Computed values

SrMgAgBi [F-43m] was studied in LDA (remark: without LO-TO splitting), where its top zone-centre optical mode equals 148 1/cm.
Within SCAN+rVV10, V<sub>2</sub>TiWC<sub>4</sub> [Pmm2, no. 25] is found to have a density of states N(E) averaged over approximately E<sub>F</sub> ± 0.2 eV of 0.534 states/eV per atom.
La<sub>2</sub>CaTe<sub>3</sub> [P-3m1, no. 164] (+3.6% shear strain between [0001] and [1-100]) was studied in AM05, where its theoretical band-gap energy equals 0.00 eV.
AgBa<sub>2</sub>P [R-3m, no. 166] was studied in LDA, where its cell volume per atom equals 34.8 A^3/atom.
Within r2SCAN, ordered Zn<sub>0.25</sub>Mg<sub>0.75</sub>Se<sub>0.25</sub>Te<sub>0.75</sub> [Pmm2, no. 25] (remark: without LO-TO splitting) is found to have a top zone-centre optical mode of 285 1/cm.
CaZn2Al [R-3m] was studied in PET-OMAD-S (machine-learned potential), where its lowest q = 0 optical phonon frequency ν<sub>opt</sub> (minus sign if imaginary) equals 126.0 1/cm.
Zn<sub>2</sub>PbBeS<sub>4</sub> [I-42m, no. 121] was studied in GLLB-SC, where its theoretical band-gap energy equals 1.95 eV.
LaAuZnGa2 [I-4m2] was studied in AM05, where its theoretical band-gap energy equals 0.00 eV.